DFT results

* In<sub>7</sub>P<sub>2</sub>As<sub>3</sub>Sb<sub>2</sub> (space group No. 160): PET-OMat-S (machine-learned potential) elastic constant C44 19.99 GPa, Poisson's ratio (Hill average) 0.287, Vickers hardness (empirical estimate) 3.385 GPa, longitudinal speed of sound in a polycrystal 3.813 km/s, transverse speed of sound in a polycrystal 2.083 km/s, elastic Debye temperature 221.1 K
* ordered Hg<sub>0.4</sub>Cd<sub>0.6</sub>S<sub>0.2</sub>Se<sub>0.8</sub> (space group No. 160): Stillinger-Weber (force field) elastic constant C44 24.13 GPa, Poisson's ratio (Hill average) 0.291, longitudinal speed of sound in a polycrystal 3.712 km/s, transverse speed of sound in a polycrystal 2.016 km/s, elastic Debye temperature 222.6 K
* Ta<sub>2</sub>W<sub>3</sub>Ti<sub>2</sub> (space group No. 166): PET-OMat-S (machine-learned potential) elastic constant C44 32.48 GPa, Poisson's ratio (Hill average) 0.417, longitudinal speed of sound in a polycrystal 4.057 km/s, transverse speed of sound in a polycrystal 1.533 km/s, elastic Debye temperature 202.3 K
* MgAlInSiO<sub>6</sub> (space group No. 146): MACE-MPA-0 (machine-learned potential) elastic constant C44 79.53 GPa, Poisson's ratio (Hill average) 0.269, longitudinal speed of sound in a polycrystal 7.899 km/s, transverse speed of sound in a polycrystal 4.438 km/s, elastic Debye temperature 684.3 K
* Al4C2SSe (space group I-4): PET-OMat-S+D3(BJ) (machine-learned potential) elastic constant C44 95.71 GPa, Poisson's ratio (Hill average) 0.252, longitudinal speed of sound in a polycrystal 7.905 km/s, transverse speed of sound in a polycrystal 4.550 km/s, elastic Debye temperature 600.9 K
* CdIrF6 (space group R-3): SevenNet-0 (machine-learned potential) elastic constant C44 20.31 GPa, Poisson's ratio (Hill average) 0.203, longitudinal speed of sound in a polycrystal 2.418 km/s, transverse speed of sound in a polycrystal 1.477 km/s, elastic Debye temperature 194.5 K
* Fe<sub>6</sub>Co (space group No. 166): MEAM (force field) elastic constant C44 71.10 GPa, Poisson's ratio (Hill average) 0.306, longitudinal speed of sound in a polycrystal 6.098 km/s, transverse speed of sound in a polycrystal 3.226 km/s, elastic Debye temperature 473.3 K
* ordered Hg<sub>0.75</sub>Mg<sub>0.25</sub>Te (space group No. 160): GGA-PBEsol elastic constant C44 11.14 GPa, Poisson's ratio (Hill average) 0.353, longitudinal speed of sound in a polycrystal 2.895 km/s, transverse speed of sound in a polycrystal 1.379 km/s, elastic Debye temperature 142.1 K
* Mg<sub>2</sub>CuAlTe<sub>4</sub> (space group No. 121): PET-OMat-S (machine-learned potential) elastic constant C44 22.29 GPa, Poisson's ratio (Hill average) 0.317, longitudinal speed of sound in a polycrystal 3.818 km/s, transverse speed of sound in a polycrystal 1.978 km/s, elastic Debye temperature 209.5 K
* ordered RaSrSi<sub>0.5</sub>Ge<sub>0.5</sub> (space group No. 115), at the lattice parameters of Ba<sub>2</sub>Sr<sub>2</sub>SiGe: PET-MAD-S 1.6 (machine-learned potential) elastic constant C44 9.15 GPa, Poisson's ratio (Hill average) 0.311, longitudinal speed of sound in a polycrystal 3.209 km/s, transverse speed of sound in a polycrystal 1.679 km/s, elastic Debye temperature 163.9 K
* Na<sub>2</sub>AgAuSe<sub>2</sub> (space group No. 187): PET-OMat-S (machine-learned potential) elastic constant C44 7.28 GPa, Poisson's ratio (Hill average) 0.350, longitudinal speed of sound in a polycrystal 2.887 km/s, transverse speed of sound in a polycrystal 1.387 km/s, elastic Debye temperature 161.6 K
* ordered Mg<sub>0.5</sub>Cd<sub>0.5</sub>Se (space group No. 115): SevenNet-0 (machine-learned potential) elastic constant C44 22.45 GPa, Poisson's ratio (Hill average) 0.342, longitudinal speed of sound in a polycrystal 3.912 km/s, transverse speed of sound in a polycrystal 1.919 km/s, elastic Debye temperature 210.3 K
* Co<sub>4</sub>NiAg<sub>3</sub> (space group No. 166): PET-OMat-S (machine-learned potential) elastic constant C44 49.41 GPa, Poisson's ratio (Hill average) 0.325, longitudinal speed of sound in a polycrystal 4.760 km/s, transverse speed of sound in a polycrystal 2.421 km/s, elastic Debye temperature 339.2 K
* Mn<sub>3</sub>Co<sub>3</sub>Pt<sub>2</sub>Ni<sub>2</sub> (space group No. 99): MACE-MPA-0 (machine-learned potential) elastic constant C44 129.1 GPa, Poisson's ratio (Hill average) 0.351, longitudinal speed of sound in a polycrystal 4.687 km/s, transverse speed of sound in a polycrystal 2.245 km/s, elastic Debye temperature 323.5 K
* CoAg3Al3 (space group R3m): PET-OMat-S (machine-learned potential) elastic constant C44 28.45 GPa, Poisson's ratio (Hill average) 0.348, longitudinal speed of sound in a polycrystal 4.491 km/s, transverse speed of sound in a polycrystal 2.166 km/s, elastic Debye temperature 288.1 K
* CdSnCl<sub>6</sub> (space group No. 149): MACE-MPA-0 (machine-learned potential) elastic constant C44 8.53 GPa, Poisson's ratio (Hill average) 0.310, longitudinal speed of sound in a polycrystal 3.060 km/s, transverse speed of sound in a polycrystal 1.605 km/s, elastic Debye temperature 180.0 K
* Mn4GeC2As (space group P-6m2): MACE-MPA-0 (machine-learned potential) elastic constant C44 30.50 GPa, Poisson's ratio (Hill average) 0.241, longitudinal speed of sound in a polycrystal 4.310 km/s, transverse speed of sound in a polycrystal 2.517 km/s, elastic Debye temperature 370.5 K
* CdAl<sub>2</sub>C (space group No. 194), at the lattice parameters of GaAl<sub>2</sub>C: MACE-MPA-0 (machine-learned potential) elastic constant C44 26.43 GPa, Poisson's ratio (Hill average) 0.353, longitudinal speed of sound in a polycrystal 5.954 km/s, transverse speed of sound in a polycrystal 2.841 km/s, elastic Debye temperature 397.8 K
* Pb<sub>5</sub>CdSe<sub>3</sub>S<sub>3</sub> (space group No. 123): SOGGA elastic constant C44 14.73 GPa, Poisson's ratio (Hill average) 0.288, longitudinal speed of sound in a polycrystal 3.478 km/s, transverse speed of sound in a polycrystal 1.898 km/s, elastic Debye temperature 213.2 K
* MoPt<sub>3</sub> (space group No. 221): HSE elastic constant C44 145.4 GPa, largest spin moment on one atom 1.892 μB, Poisson's ratio (Hill average) 0.322, longitudinal speed of sound in a polycrystal 4.747 km/s, transverse speed of sound in a polycrystal 2.431 km/s, elastic Debye temperature 326.6 K
* LiIn3P2Te2 (space group P-4m2): PET-MAD-S 1.6+D3(BJ) (machine-learned potential) elastic constant C44 20.19 GPa, Poisson's ratio (Hill average) 0.302, longitudinal speed of sound in a polycrystal 3.729 km/s, transverse speed of sound in a polycrystal 1.987 km/s, elastic Debye temperature 216.5 K
* SrMg<sub>2</sub>Cu<sub>2</sub> (space group No. 139): PET-OMat-S (machine-learned potential) elastic constant C44 22.71 GPa, Poisson's ratio (Hill average) 0.309, longitudinal speed of sound in a polycrystal 4.056 km/s, transverse speed of sound in a polycrystal 2.133 km/s, elastic Debye temperature 252.2 K
* FeNiAu<sub>2</sub> (space group No. 99): PET-OMat-S (machine-learned potential) elastic constant C44 39.50 GPa, Poisson's ratio (Hill average) 0.404, longitudinal speed of sound in a polycrystal 3.587 km/s, transverse speed of sound in a polycrystal 1.443 km/s, elastic Debye temperature 198.5 K
* Ta4V5 (space group I4/mmm): PET-OMAD-S (machine-learned potential) elastic constant C44 17.45 GPa, Poisson's ratio (Hill average) 0.423, longitudinal speed of sound in a polycrystal 4.178 km/s, transverse speed of sound in a polycrystal 1.530 km/s, elastic Debye temperature 209.2 K
* C14 Mo<sub>2</sub>Co<sub>3</sub>Si, at the lattice parameters of Mn<sub>2</sub>Co<sub>3</sub>Si: GGA-PBEsol elastic constant C44 150.4 GPa, Poisson's ratio (Hill average) 0.276, longitudinal speed of sound in a polycrystal 7.666 km/s, transverse speed of sound in a polycrystal 4.263 km/s, elastic Debye temperature 629.1 K
* Al<sub>4</sub>BP<sub>5</sub> (space group No. 119), at the lattice parameters of Ga<sub>4</sub>BP<sub>5</sub>: GFN1-xTB (tight binding) elastic constant C44 46.59 GPa, Poisson's ratio (Hill average) 0.256, longitudinal speed of sound in a polycrystal 7.336 km/s, transverse speed of sound in a polycrystal 4.202 km/s, elastic Debye temperature 509.3 K
* CS2 (space group Pa-3): r²SCAN+rVV10 elastic constant C44 4.38 GPa, Poisson's ratio (Hill average) 0.295
* ordered HfTaTe<sub>0.25</sub>Se<sub>0.75</sub> (space group No. 107): r²SCAN+D3(BJ) elastic constant C44 32.80 GPa, Poisson's ratio (Hill average) 0.207, longitudinal speed of sound in a polycrystal 3.319 km/s, transverse speed of sound in a polycrystal 2.016 km/s, elastic Debye temperature 241.8 K
* Ta<sub>2</sub>W<sub>2</sub>Cu (space group No. 139): PET-OMat-S (machine-learned potential) elastic constant C44 87.38 GPa, Poisson's ratio (Hill average) 0.355, longitudinal speed of sound in a polycrystal 4.428 km/s, transverse speed of sound in a polycrystal 2.097 km/s, elastic Debye temperature 277.6 K
* Hf6Al2O (space group P-3m1): MACE-MPA-0 (machine-learned potential) elastic constant C44 70.44 GPa, Poisson's ratio (Hill average) 0.294, longitudinal speed of sound in a polycrystal 4.369 km/s, transverse speed of sound in a polycrystal 2.358 km/s, elastic Debye temperature 297.3 K
* VReFe4 (space group F-43m): r²SCAN elastic constant C44 108.4 GPa, largest spin moment on one atom 2.655 μB, Poisson's ratio (Hill average) 0.257, longitudinal speed of sound in a polycrystal 5.565 km/s, transverse speed of sound in a polycrystal 3.183 km/s, elastic Debye temperature 454.1 K
* Al<sub>3</sub>P<sub>2</sub>As (space group No. 156): PET-MAD-S 1.6 (machine-learned potential) elastic constant C44 39.78 GPa, Poisson's ratio (Hill average) 0.251, Vickers hardness (empirical estimate) 6.768 GPa, longitudinal speed of sound in a polycrystal 6.906 km/s, transverse speed of sound in a polycrystal 3.980 km/s, elastic Debye temperature 474.6 K